Calculations on one extra H2O molecule (intact or dissociated into two OH groups) in amorphous In-Ga-Zn-O (In:Ga:Zn = 1:1:4) (at a site beside a void where it rests at charge 0 as two hydroxyls, with O bonded to Zn at 2.06 Å, Zn at 2.14 Å, In at 2.20 Å, and O bonded to Zn at 2.06 Å, In at 2.20 Å) with DFT (r2SCAN) (remark: a learned potential made the glass; not checked against measurements, and a related check on crystals missed; one site in one model; includes a lasting rearrangement of the glass) yield an energy difference ΔE (two hydroxyls minus intact molecule) of -1.19 eV. With r2SCAN+rVV10, we obtain for adsorbed CF2 on bare Ru(10-10) (molecular adsorbate, areal density 1.09 nm⁻²) (remark: at best metastable, as a reacted form is lower in r2SCAN+rVV10) a shortest F(adsorbate)-Ru(surface) bond length of 2.38 Å, a shortest C(adsorbate)-Ru(surface) bond length of 2.05 Å and a largest Δr(C–F) upon adsorption of 0.131 Å. With rev-vdW-DF2, we obtain for an ordered monolayer of the thiol C10H5F17S (R-SH → RS* + ½ H2, R = 1H,1H,2H,2H-perfluorodecyl) on bare NiAl(110) (3.46 molecules per nm², 2 per cell) (remark: this kind of calculation missed its lab check; such tilts were far too large) a mean tilt angle θ of the tails relative to the surface normal of 35 degrees. With LAK with a full core hole on r2SCAN geometries, we obtain for an O atom (neighbours Zn at 2.09 Å (which has 4 O), In at 2.11 Å (5 O), In at 2.16 Å (5 O), In at 2.21 Å (6 O)) in In-Zn-O in the amorphous phase (In:Zn at. ratio 5:1) (melt-quench model no. 6, without defects, 1 eV smearing, energy calibration from the experimental ZnO peak position) (remark: such values missed their lab check; a learned potential made the glass) a leading-edge position of the O K-edge XAS at σ_abs = 0.25 Mb of 531.79 eV, an absorption-weighted mean photon energy ⟨E⟩ at the O K edge from 528 to 548 eV of 538.03 eV, an O K-edge XAS peak position (1st of 2 peaks) of 533.5 eV and a position of the 2nd of 2 oxygen K-edge absorption peaks of 535.2 eV.